Computed values

Formula & Symmetry & Case & Method & Remark & Result \\
\hline
Mo2SSe2Te & P3m1 & +1.5% biaxial strain in the (0001) plane, other dimensions held & GGA-PBEsol & - & orientationally averaged effective hole mass (harmonic average) 0.910 mₑ \\
GeSSe & Cc & - & r²SCAN & doubtful & orientationally averaged effective hole mass (harmonic average) 0.997 mₑ \\
H4MnO2Br2 & C2/m, #12 & uniaxial strain ∥ [010]: +2% & GGA-PBEsol & not the ground state; doubtful & orientationally averaged effective hole mass (harmonic average) 1.744 mₑ \\
YScInN3 & P-3m1, #164 & under biaxial strain of +1% in the (0001) plane & GGA-PBE & - & orientationally averaged effective hole mass (harmonic average) 0.449 mₑ; elastic strain energy 2.919 meV atom⁻¹; ⟨σ_∥⟩ (tension positive) 3.704 GPa \\